{"formula": "(100)-oriented Cd4HgSe5 surface", "sg": "I-4m2, #119", "case": "8.6 Å slab", "xc": "PBEsol", "ionization potential [eV]": 5.59}
{"formula": "(100)-oriented GeSi surface", "sg": "C2, #5", "case": "slab thickness 12.3 Å, H-passivated", "xc": "TPSS", "ionization potential [eV]": 4.78}
{"formula": "CdHgTe2", "case": "Zn_{Hg} in a sheet, 1 out of 8", "xc": "HSE06", "ionization potential [eV]": 5.99}
{"formula": "(010)-oriented CsFS2Th surface", "sg": "P2_1/m, #11", "case": "10.4 Å slab", "xc": "HSEsol", "ionization potential [eV]": 4.97}
{"formula": "TlIn4I5", "sg": "Immm", "case": "(100) surface, 4.8 Å film", "xc": "WC", "ionization potential [eV]": 5.17}
{"formula": "(010)-oriented GaInPSb surface", "sg": "Cm, #8", "case": "10.6 Å slab", "xc": "PBEsol+D3", "ionization potential [eV]": 4.80}
{"formula": "(10-10)-oriented Al2As3Ga3N3Sb surface", "sg": "P31m, #157", "case": "5.1 Å slab", "xc": "r2SCAN", "ionization potential [eV]": 4.63}
{"formula": "S3Sn2Te", "sg": "C2/m, #12", "case": "2D form, N = 2 layers", "xc": "mTASK", "ionization potential [eV]": 6.15}
{"formula": "BaZnSe2", "sg": "P42/m", "case": "(101) surface, 4.3 Å film", "xc": "HSE06", "ionization potential [eV]": 5.65}
{"formula": "(11-20)-oriented As4GaIn3 surface", "sg": "P3m1, #156", "case": "4.2 Å slab", "xc": "PBEsol", "ionization potential [eV]": 5.38}
{"formula": "(110)-oriented AtPZn2 surface", "sg": "I-42d, #122", "case": "6.3 Å slab", "xc": "r2SCAN", "ionization potential [eV]": 6.15}
{"formula": "(11-20)-oriented AlInO3 surface", "sg": "R3c, #161", "case": "5.1 Å slab", "xc": "HISS", "ionization potential [eV]": 7.89}
{"formula": "(010)-oriented In3S6Sc surface", "sg": "P2_1/m, #11", "case": "5.7 Å slab", "xc": "r2SCAN", "ionization potential [eV]": 6.53}
{"formula": "CdHg3ZnTe5", "sg": "Imm2", "case": "(100) surface, 9.1 Å film", "xc": "HLE16", "ionization potential [eV]": 6.50}
{"formula": "(101)-oriented BaCl4Pb surface", "sg": "P4/mmm, #123", "case": "8.2 Å slab", "xc": "r2SCAN", "ionization potential [eV]": 7.14}
{"formula": "(11-20)-oriented Cd2HgSSe2 surface", "sg": "P3m1, #156", "case": "4.3 Å slab", "xc": "PBEsol", "ionization potential [eV]": 5.64}